Calculated properties

Rb2ZrSe6 (space group P3) was studied in r2SCAN+rVV10, where its density equals 4.72 g/cm³, its energy above competing phases equals 143 meV/atom and its cohesive energy equals 3.62 eV/atom.
Within r2SCAN+D4, As3POS5 (space group Cm) is found to have a density of 2.86 g/cm³ and an energy above competing phases of 53 meV/atom.
Within r2SCAN+U, CoO6Rh2Sr (space group P312, trigonal) is found to have a density of 5.56 g/cm³, an energy above competing phases of 36 meV/atom and a states at Fermi level of 0.26 per eV per atom.
HfNF (space group R-3m) was studied in r2SCAN+rVV10, where its density equals 10.26 g/cm³, its energy above competing phases equals 38 meV/atom and its cohesive energy equals 6.98 eV/atom.